DFT results

anticotunnite Na<sub>2</sub>S, (0 1 0) surface, 10.8 Å thick layer by r2SCAN -> ionisation energy 4.29 eV